Simulation summary

| formula | space group | theory | enthalpy of formation [eV/atom] |
|---|---|---|---|
| CaIrZnGe | R3m | r2SCAN meta-GGA | -0.50 |
| Zr3TiSe8 | R-3m | r²SCAN+rVV10 | -1.48 |
| BaMnZnP | P4/nmm | r²SCAN+rVV10 | -0.65 |
| Sr2Sb2Te | #139 | r²SCAN+rVV10 | -1.21 |
| Sr2OIF | #67 | r²SCAN+rVV10 | -3.11 |
| LaPt3Al6 | #11 | r2SCAN meta-GGA | -0.97 |
| KZr4S8 | #166 | r²SCAN+rVV10 | -1.82 |
| Ag2Au3In2 | #12 | r2SCAN meta-GGA | -0.12 |
| Ti2Se3 | P-31c | r2SCAN meta-GGA | -1.36 |
| Bi2TeSeCl2 | #156 | r²SCAN+rVV10 | -0.75 |
| Rb2LiPS4 | #70 | r²SCAN+rVV10 | -1.14 |
| Y2FeB | #160 | r²SCAN+rVV10 | -0.13 |